First-principles data

HSEsol gives La4NiO8 [Cmmm, orthorhombic] ([001] axis strained uniaxially by -1%) a calculated smallest direct gap of 2.077 eV.
mBEEF gives GaNbO4 [Pnc2, orthorhombic] a calculated smallest direct gap of 3.793 eV.
PBEsol gives MnZn [P4/mmm] a bulk modulus of 120 GPa.
r2SCAN predicts that Cr3Al [Pm-3n, cubic] has a volume of 11.8 Å³ per atom.
PBEsol predicts that Mg2ZnAl2 [P2/m, monoclinic] (remark: without LO-TO splitting) has a top optical phonon of 324 cm⁻¹.
LDA predicts that B2SbAs [P-4m2] has a calculated band gap of 0.43 eV.
r2SCAN+rVV10 gives HfRe2S3Se2Te [Cm, monoclinic] (under biaxial strain of -2.4% in the (001) plane) a lattice constant a of 16.75 Å, a lattice constant b of 3.263 Å, a lattice constant c of 6.905 Å, a density of 8.579 g/cm³, a mean distance to the nearest neighbour of 2.458 Å and a shortest distance from Re to its first shell of neighbours of 2.342 Å.
r2SCAN gives Ga2Sn4BiAs [Aem2, orthorhombic] a volume of 31.5 Å³ per atom.
r2SCAN gives Lu3SnC [Pm-3m] a bulk modulus of 97 GPa.
rSCAN predicts that Rb2NbBr6 [Fm-3m, cubic] has an energy of formation of -1.61 eV per atom.
WC predicts that MgCu2SiS2TeSe [Cc, monoclinic] has a density of states within about 0.4 eV of the Fermi level of 0.386 states/eV per atom.
MGGAC gives As4Se2S3 [C2/c, monoclinic] ([100] axis strained uniaxially by -1.2%) a calculated band gap of 1.29 eV.
MACE-MPA-0 (machine-learned potential) predicts that Cu4Al3Sn3 [P3m1] has an elastic constant C44 of 32.52 GPa, a Poisson's ratio (Hill average) of 0.340, a longitudinal speed of sound in a polycrystal of 4.208 km/s, a transverse speed of sound in a polycrystal of 2.071 km/s and an elastic Debye temperature of 261.6 K.
PBEsol gives Cu2Al2SeTe3 [C2, monoclinic] a volume of 25.4 Å³ per atom.
PBEsol+DMFT predicts that cubic BaFeO3 ([111] axis strained uniaxially by -1.2%) has a largest lasting moment of a d shell in the paramagnet of 3.800 μB and a largest instantaneous moment of a d shell of 3.957 μB.
vdW-DF-cx gives Ga2AlB2As5 [Cm, monoclinic] (under biaxial strain of +1% in the (010) plane) a calculated band gap of 0.41 eV.